interstitial H near the interface of amorphous HfO2 on amorphous Al2O3, 1.1 Å into the amorphous Al2O3 from interface 1, bonded to 1 O at charge +1, bonded to 1 Al + 1 Hf at charge -1 | HISS (remark: one site in one model; a metastable level in HSE06; its depth differs with its charge; the same calculation in HSE06 missed its lab check) | E(+1/0) − E$_V$, with E$_V$ of amorphous HfO$_2$ 5.93 eV
H_i near the a-HfO$_2$/a-SiO$_2$ interface, on the a-SiO$_2$ side, 3.4 Å from interface 1, bonds: 1 O at charge +1, 1 Si at charge -1 | r2SCAN (remark: one site in one model; a metastable level in HSE06; the same calculation in HSE06 missed its lab check) | E(+1/0) − E$_V$, with E$_V$ of amorphous HfO$_2$ 4.27 eV | E(0/-1) − E$_V$, with E$_V$ of amorphous HfO$_2$ 1.36 eV